Computed values

[DFT-r2SCAN] orthorhombic Pt4Sr3Ge4 (Immm, orthorhombic): CIE L* = 77, color coordinate a* = -3, color parameter b* = 5, C* (CIELAB color) = 6
[r2SCAN+U+rVV10] Li2MoBr6 (R-3): local magnetic moment on Mo = 1.65 Bohr magnetons
[DFT-HSE06] orthorhombic Ag5PO4F2 (Amm2, orthorhombic): calculated band-gap energy = 1.49 eV
[DFT-r2SCAN] YScHg (P21/m): bulk elastic modulus = 70 GPa